DFT results

Tl4Y7UCl28 (P1), gap: HSE06, wavelength: 589, thickness: 500; r²SCAN+rVV10; theoretical Kane energy parameter of the lowest vertical band-to-band transition 0.00 eV
BiLiSr$_{4}$Te$_{3}$ (Pbcm, No. 57), gap: HSE06, wavelength: 589, thickness: 500; r2SCAN meta-GGA; theoretical Kane energy parameter of the lowest vertical band-to-band transition 0.00 eV
KCu3WS4 (P21), gap: HSE06, wavelength: 589, thickness: 500; r2SCAN meta-GGA; theoretical Kane energy parameter of the lowest vertical band-to-band transition 0.00 eV
Ruddlesden-Popper Sr2TiO4 (I4/mmm), gap: HSE06, wavelength: 589, thickness: 500; r2SCAN meta-GGA; theoretical Kane energy parameter of the lowest vertical band-to-band transition 0.00 eV
ordered CsMg$_{4}$Sb$_{0.375}$As$_{2.625}$ (P4/mmm, No. 123), gap: HSE06, wavelength: 589, thickness: 500; r2SCAN meta-GGA; theoretical Kane energy parameter of the lowest vertical band-to-band transition 0.21 eV
CaLiMg$_{2}$N$_{4}$ScSr (P2$_{1}$/m, No. 11), gap: HSE06, wavelength: 589, thickness: 500; r2SCAN meta-GGA; theoretical Kane energy parameter of the lowest vertical band-to-band transition 0.30 eV
CsF$_{8}$Ga$_{4}$H$_{3}$O$_{4}$ (Cm, No. 8), gap: G0W0, wavelength: 589, thickness: 500; r2SCAN meta-GGA; theoretical Kane energy parameter of the lowest vertical band-to-band transition 0.25 eV
O$_{12}$Tl$_{3}$Y$_{5}$ (R$\bar{3}$, No. 148), gap: HSE06, wavelength: 589, thickness: 500; r2SCAN meta-GGA; theoretical Kane energy parameter of the lowest vertical band-to-band transition 0.30 eV
NaHoGe2Te4 (Pbam), gap: HSE06, wavelength: 589, thickness: 500; r²SCAN+rVV10 (remark: 4f levels left out); theoretical Kane energy parameter of the lowest vertical band-to-band transition 0.00 eV
Ag$_{3}$Ge$_{2}$NaO$_{6}$ (P6$_{3}$22, No. 182), gap: HSE06, wavelength: 589, thickness: 500; r2SCAN meta-GGA; theoretical Kane energy parameter of the lowest vertical band-to-band transition 0.00 eV
Cu3PS4 (Pmn21), gap: HSE06, wavelength: 589, thickness: 500; r2SCAN meta-GGA; theoretical Kane energy parameter of the lowest vertical band-to-band transition 0.94 eV
Sr6Ti4IrNbV12O48 (P-1, #2), gap: G0W0, wavelength: 589, thickness: 500; r2SCAN meta-GGA; theoretical Kane energy parameter of the lowest vertical band-to-band transition 0.00 eV
AsNdOZn (R$\bar{3}$m, No. 166), gap: HSE06, wavelength: 589, thickness: 500; r2SCAN meta-GGA (remark: 4f levels left out); theoretical Kane energy parameter of the lowest vertical band-to-band transition 0.00 eV
LiCa6Co(SeO3)8 (I-4, #82), gap: HSE06, wavelength: 589, thickness: 500; r²SCAN+U; theoretical Kane energy parameter of the lowest vertical band-to-band transition 0.01 eV
Be$_{4}$N$_{4}$W (P3m1, No. 156), gap: HSE06, wavelength: 589, thickness: 500; r2SCAN meta-GGA; theoretical Kane energy parameter of the lowest vertical band-to-band transition 0.01 eV
ilmenite CdO$_{3}$Sn, gap: HSE06, wavelength: 589, thickness: 500; r2SCAN meta-GGA; theoretical Kane energy parameter of the lowest vertical band-to-band transition 0.00 eV